Simulation summary

crystal	space group	case	method	result
TlBaI3	Pnma	temperature: 300	r²SCAN+rVV10	relative weight of four-phonon processes in the scattering of heat-conducting phonons at 300 K (r2SCAN Boltzmann transport) 17 %; phonon MFP at 50% of cumulative κ_L at 300 K from the Boltzmann transport equation with r2SCAN 4.8 nm
ZrNI	P21/c	temperature: 300	r²SCAN+rVV10	relative weight of four-phonon processes in the scattering of heat-conducting phonons at 300 K (r2SCAN Boltzmann transport) 10 %; phonon MFP at 50% of cumulative κ_L at 300 K from the Boltzmann transport equation with r2SCAN 16.7 nm
Cs2Cu2TiTe4	C222	temperature: 300	r²SCAN+rVV10	relative weight of four-phonon processes in the scattering of heat-conducting phonons at 300 K (r2SCAN Boltzmann transport) 13 %; phonon MFP at 50% of cumulative κ_L at 300 K from the Boltzmann transport equation with r2SCAN 20.7 nm
beta-platinum dioxide	-	temperature: 300	r²SCAN	relative weight of four-phonon processes in the scattering of heat-conducting phonons at 300 K (r2SCAN Boltzmann transport) 3 %; phonon MFP at 50% of cumulative κ_L at 300 K from the Boltzmann transport equation with r2SCAN 154.1 nm
Lu2Si2O7	C2/m	temperature: 300	r²SCAN	relative weight of four-phonon processes in the scattering of heat-conducting phonons at 300 K (r2SCAN Boltzmann transport) 11 %; phonon MFP at 50% of cumulative κ_L at 300 K from the Boltzmann transport equation with r2SCAN 71.4 nm
Cs4CdP2	R-3m	temperature: 300	r²SCAN+rVV10	relative weight of four-phonon processes in the scattering of heat-conducting phonons at 300 K (r2SCAN Boltzmann transport) 16 %; phonon MFP at 50% of cumulative κ_L at 300 K from the Boltzmann transport equation with r2SCAN 13.0 nm
KSrBiO3	P-3	temperature: 300	r²SCAN	relative weight of four-phonon processes in the scattering of heat-conducting phonons at 300 K (r2SCAN Boltzmann transport) 14 %; phonon MFP at 50% of cumulative κ_L at 300 K from the Boltzmann transport equation with r2SCAN 10.1 nm
IrSb2	P21/c	-	r²SCAN	relative weight of four-phonon processes in the scattering of heat-conducting phonons at 300 K (r2SCAN Boltzmann transport) 4 %
SrZnNBr	Cmcm	temperature: 300	r²SCAN	relative weight of four-phonon processes in the scattering of heat-conducting phonons at 300 K (r2SCAN Boltzmann transport) 17 %; phonon MFP at 50% of cumulative κ_L at 300 K from the Boltzmann transport equation with r2SCAN 22.8 nm
Li2GeSe3	Cmc21	temperature: 300	r²SCAN	relative weight of four-phonon processes in the scattering of heat-conducting phonons at 300 K (r2SCAN Boltzmann transport) 19 %; phonon MFP at 50% of cumulative κ_L at 300 K from the Boltzmann transport equation with r2SCAN 21.5 nm
LaThN2I	I4mm	temperature: 300	r²SCAN+rVV10	relative weight of four-phonon processes in the scattering of heat-conducting phonons at 300 K (r2SCAN Boltzmann transport) 17 %; phonon MFP at 50% of cumulative κ_L at 300 K from the Boltzmann transport equation with r2SCAN 11.4 nm
LaBi2O4I	P4/mmm	temperature: 300	r²SCAN	relative weight of four-phonon processes in the scattering of heat-conducting phonons at 300 K (r2SCAN Boltzmann transport) 17 %; phonon MFP at 50% of cumulative κ_L at 300 K from the Boltzmann transport equation with r2SCAN 15.9 nm